Calculated properties

Li₅CrF₈ in R-3m by PBE+U => largest spin moment on one atom 2.910 μB
La₃Co₅HfO₁₄ in P1 by DFT-r2SCAN => largest spin moment on one atom 2.940 μB